We ran PBEsol on tetragonal Pt1 Rh1 Ti1 Zn1 in I-4m2 and found that its density of states N(E) averaged over approximately E_F ± 0.2 eV is 0.351 states/eV per atom, its average v_F is 5.898 10⁵ m/s, its arithmetic mean of the Voigt and Reuss shear moduli is 87.25 GPa, its Young's modulus (Voigt–Reuss–Hill average) is 230.8 GPa, its elastic stiffness c11 is 286.1 GPa and its elastic stiffness c12 is 179.1 GPa.